Simulation summary

Task: estimate the r2SCAN+rVV10 result for a 4-atom Ni cluster on TiN(111), with a full layer of F in the places of the next N (lowest flat-lying form) (remark: an idealized termination; the flat form isn't level).
Answer: minimum Ni–Ni distance within the cluster 2.25 Å, minimum distance to surface F atoms 2.05 Å, overall charge state of the cluster from Bader charge analysis 0.50 e, Hirshfeld net spin population N↑ − N↓ of the cluster 5.4 μ_B and metal–support adhesion energy of the whole cluster, with the free cluster held in its adsorbed shape (positive if bound) 1.08 eV